## MoPd4Pt4 (space group I4/mmm)
r2SCAN results
plasma energy: 4.71 eV
RMS Fermi velocity: 4.11 ×10⁵ m/s
resistivity–mean free path product (ρλ): 10.1 ×10⁻¹⁶ Ω m²
lowest free-carrier plasma energy: 4.48 eV
ħω_p (max): 5.15 eV
figure of merit ρλ along the optimal transport axis: 8.22 ×10⁻¹⁶ Ω m²

## SrLaIn6 (space group Pmm2)
r2SCAN results
plasma energy: 3.83 eV
RMS Fermi velocity: 6.21 ×10⁵ m/s
resistivity–mean free path product (ρλ): 22.7 ×10⁻¹⁶ Ω m²
lowest free-carrier plasma energy: 2.58 eV
ħω_p (max): 4.56 eV
figure of merit ρλ along the optimal transport axis: 17.4 ×10⁻¹⁶ Ω m²

## ZrMoCr (space group Imma)
r2SCAN results
plasma energy: 2.46 eV
RMS Fermi velocity: 2.72 ×10⁵ m/s
resistivity–mean free path product (ρλ): 25.1 ×10⁻¹⁶ Ω m²
lowest free-carrier plasma energy: 1.86 eV
ħω_p (max): 2.99 eV
figure of merit ρλ along the optimal transport axis: 20.1 ×10⁻¹⁶ Ω m²

## MgPtAl (space group Pnma)
r2SCAN results
plasma energy: 5.84 eV
RMS Fermi velocity: 8.16 ×10⁵ m/s
resistivity–mean free path product (ρλ): 12.6 ×10⁻¹⁶ Ω m²
lowest free-carrier plasma energy: 5.31 eV
ħω_p (max): 6.35 eV
figure of merit ρλ along the optimal transport axis: 10.4 ×10⁻¹⁶ Ω m²

## NpBeP (space group P63/mmc)
r2SCAN results
plasma energy: 2.38 eV
RMS Fermi velocity: 3.20 ×10⁵ m/s
resistivity–mean free path product (ρλ): 30.4 ×10⁻¹⁶ Ω m²
lowest free-carrier plasma energy: 2.02 eV
ħω_p (max): 2.54 eV
figure of merit ρλ along the optimal transport axis: 27.1 ×10⁻¹⁶ Ω m²

## MgAg4Au2 (space group P1)
r2SCAN results
plasma energy: 6.75 eV
RMS Fermi velocity: 10.6 ×10⁵ m/s
resistivity–mean free path product (ρλ): 12.0 ×10⁻¹⁶ Ω m²
lowest free-carrier plasma energy: 6.36 eV
ħω_p (max): 7.03 eV
figure of merit ρλ along the optimal transport axis: 11.2 ×10⁻¹⁶ Ω m²

## LaMgNi2 (space group P63/mmc)
r2SCAN results
plasma energy: 3.28 eV
RMS Fermi velocity: 3.89 ×10⁵ m/s
resistivity–mean free path product (ρλ): 18.3 ×10⁻¹⁶ Ω m²
lowest free-carrier plasma energy: 2.92 eV
ħω_p (max): 3.44 eV
figure of merit ρλ along the optimal transport axis: 17.4 ×10⁻¹⁶ Ω m²

## Fe3Rh2 (space group P4/mmm)
r2SCAN results
plasma energy: 4.89 eV
RMS Fermi velocity: 4.72 ×10⁵ m/s
resistivity–mean free path product (ρλ): 15.4 ×10⁻¹⁶ Ω m²
lowest free-carrier plasma energy: 4.68 eV
ħω_p (max): 5.00 eV
figure of merit ρλ along the optimal transport axis: 13.6 ×10⁻¹⁶ Ω m²